Simulation summary

Calculations on the reaction Ru(EtCp)2 → C14H17Ru* + H* (by C-H scission; Ru(EtCp)2 = bis(ethylcyclopentadienyl)ruthenium) at a full inhibitor layer of 1-octanethiol (bound by OctSH → C8H17S* + ½ H2; 5.7 per nm²), less one molecule per cell, on bare Ru(0001) (1.57 nm² cell, gas at 10 Pa) with transition-state theory on optB88-vdW//r²SCAN+rVV10 (remark: not checked against measurements; an unconfirmed saddle; assumes that the H is carried off; the reference layer relaxed to a lower form; with estimated vibrations) yield a log10(r_net / s⁻¹) per site at 150 °C, competing reactions neglected of -12.1, a log10(r_net / s⁻¹) per site at 250 °C, competing reactions neglected of -10.1 and a log10(r_net / s⁻¹) per site at 350 °C, competing reactions neglected of -8.7. With transition-state theory on rev-vdW-DF2//r²SCAN+rVV10, we obtain for the reaction [C4H10O3Si]H* + Hf(NMe2)4 → [C4H10O3Si]Hf(NMe2)3* + HNMe2 (Hf(NMe2)4 = tetrakis(dimethylamido)hafnium) at a full inhibitor layer of butyltrihydroxysilane (bound by Si(nBu)(OH)3 → SiC4H11O3* + ½ H2; 5.4 per nm²), less one molecule per cell, on bare tungsten(110) (10 Pa gas pressure, 1.48 nm² cell) (remark: not checked against measurements; the reference layer relaxed to a lower form; with estimated vibrations) a log10(r_net / s⁻¹) per site at 150 °C, competing reactions neglected of -17.8, a log10(r_net / s⁻¹) per site at 250 °C, competing reactions neglected of -15.7 and a log10(r_net / s⁻¹) per site at 350 °C, competing reactions neglected of -14.3. Calculations on the reaction Hf(NMe2)4 → HfC8H24N4(H)* (in which the surface's O-H bond parts, with what it took from the surface in brackets; Hf(NMe2)4 = tetrakis(dimethylamido)hafnium) at a full inhibitor layer of (dimethylamino)dimethyl(3,3,3-trifluoropropyl)silane (bound by SiMe2(C2H4CF3)(NMe2) + H* → SiC5H10F3* + C2H7N; 1.7 per nm²), less one molecule per cell, on amorphous HfO2 with 6.7 OH per nm² (1.19 nm² cell, gas at 10 Pa) with transition-state theory on HSE06-D3(BJ)//r²SCAN+rVV10 (remark: not checked against measurements; a product has no bond to the surface, and might desorb; one patch of a glass that a learned potential made; the product can fall back, so it assumes a further step that takes 1 s; with estimated vibrations) yield a log10(r_net / s⁻¹) per site at 150 °C, competing reactions neglected of -8.0, a log10(r_net / s⁻¹) per site at 250 °C, competing reactions neglected of -9.0 and a log10(r_net / s⁻¹) per site at 350 °C, competing reactions neglected of -10.9. Calculations on the reaction Hf(NEtMe)4 → C12H31HfN4* + H* (by C-H scission; Hf(NEtMe)4 = tetrakis(ethylmethylamido)hafnium) on bare copper(100) (10 Pa gas pressure, 1.01 nm² cell) with transition-state theory on r²SCAN+rVV10 (remark: this method missed its lab check on sticking probabilities; assumes that the H is carried off; crowded by its periodic images) yield a log10(r_net / s⁻¹) per site at 150 °C, competing reactions neglected of 3.6, a log10(r_net / s⁻¹) per site at 250 °C, competing reactions neglected of 4.0, a log10(r_net / s⁻¹) per site at 350 °C, competing reactions neglected of 4.0 and a log10(r_net / s⁻¹) per site at 450 °C, competing reactions neglected of 3.8. With transition-state theory on HSE06-D3(BJ)//r²SCAN+rVV10, we obtain for the reaction O-[C3H9Si]* + AlHMe2 → O-AlHMe* + [C3H9Si]Me (AlHMe2 = hydridodimethylaluminium) at a full inhibitor layer of (dimethylamino)trimethylsilane (bound by SiMe3(NMe2) + H* → SiC3H9* + C2H7N; 2.8 per nm²), less one molecule per cell, on amorphous SiO2 with 4.1 OH per 100 Å² of surface (10 Pa gas pressure, 1.45 nm² cell) (remark: not checked against measurements; one patch of a glass that a learned potential made; the slab has a lower form; with estimated vibrations) a log10(r_net / s⁻¹) per site at 150 °C, competing reactions neglected of -10.9, a log10(r_net / s⁻¹) per site at 250 °C, competing reactions neglected of -9.1 and a log10(r_net / s⁻¹) per site at 350 °C, competing reactions neglected of -7.9. Calculations on the reaction C8H17S* → C8H16 + SH* at a full inhibitor layer of 1-octanethiol (bound by OctSH → C8H17S* + ½ H2; 5.6 per nm²) on clean TiN(100) (1.78 nm² of surface per supercell) with transition-state theory on rev-vdW-DF2//r²SCAN+rVV10 (remark: r2SCAN+rVV10 missed its lab check on layers' densities and losses; with estimated vibrations) yield a log10(r_net / s⁻¹) per site at 150 °C, competing reactions neglected of -20.3, a log10(r_net / s⁻¹) per site at 250 °C, competing reactions neglected of -13.8, a log10(r_net / s⁻¹) per site at 350 °C, competing reactions neglected of -9.4 and a log10(r_net / s⁻¹) per site at 450 °C, competing reactions neglected of -6.2.